Computed values

SiO₂/Si(001) interface, Si atom (bonded to 1 F at 1.58 Å and 3 O at 1.60 to 1.62 Å; bonded to the added F; 3.2 Å into the amorphous SiO2 from the interface) at a Si dangling bond (backed by three O) with added F (charge 0; 2.9 Å into the amorphous SiO2 from the interface) in a stack by PBEsol ΔSCF on HSE06 geometries (remark: atoms' shifts narrowly missed their lab check; one small model of the interface; the frozen core made Si's shifts 12% too large in test molecules; includes this model's interface dipole) -> BE(Si 2p) − mean BE(Si 2p inside defect-free Si) 4.05 eV, initial-state (IS) core-level shift ΔEIS of Si 2p, with the mean binding energy inside the defect-free silicon taken as zero 1.71 eV, Si 2p XPS shift, screening part (ref. average peak position inside defect-free silicon) 2.34 eV